{"compound": "pristine amorphous HfO2 surface", "system": "reaction Hf(OCH3)* + CH3OH(g) → Hf(OCH3)2* + H* (on O) at a top Hf atom (originally bonded to 5 O), 1.19 nm^2 surface supercell", "method": "ωB97M-V//r2SCAN+rVV10", "remark": "not checked against measurements; a state may be metastable; one patch of a glass that a learned potential made", "reaction energy of the ligand's uptake [eV]": -1.60}
{"compound": "amorphous InGaZnO4 (cooled at 270 K/ps)", "system": "In atom (bonded to 6 O; to 5 O without the defect; 2.63 Å from the defect) at interstitial H (charge -1; as a hydroxyl; nearest metals Zn at 2.6 Å, In at 2.6 Å, In at 2.7 Å, Ga at 3.0 Å and In at 3.4 Å)", "method": "LAK on r2SCAN geometries", "remark": "such values missed their lab check, which had only other elements; a learned potential made the glass; metals trap two of the electrons, and in HSE06 such forms are almost never as stable as charge +1", "quadrupole coupling C_Q of ¹¹⁵In [MHz]": 62}
{"compound": "native copper oxide modeled as Cu2O(100) with 5.6 bridging OH nm⁻²", "system": "reaction O-H* + CoCp(CO)2 → O-Co(CO)2* + CpH (CoCp(CO)2 = dicarbonyl(cyclopentadienyl)cobalt), simulation cell cross-section 1.43 nm²", "method": "r2SCAN+rVV10", "remark": "its electronic state is in doubt", "H-C distance at the transition state (a bond that the reaction forms) [Å]": 1.35, "Co-O distance at the transition state (a bond that the reaction forms) [Å]": 1.90, "O-H distance at the transition state (a bond that the reaction breaks) [Å]": 1.26, "lower bound on the transition state's imaginary frequency [cm-1]": 1175}
{"compound": "monoclinic HfO2(001) sandwiched between TiN(111) electrodes", "system": "Hf atom (bonded to 6 O at 2.00 to 2.29 Å; 2.5 Å into the monoclinic HfO2(001) from the electrode's outer plane) in a stack", "method": "LAK ΔSCF on r2SCAN geometries", "remark": "atoms' shifts narrowly missed their lab check; one small model of the interface; the oxide's binding energies are probably too high", "difference of the Hf 4f binding energy from that of gaseous HfF4 (the solid's counted from the Fermi level, and the gas's from the vacuum level) [eV]": -8.76}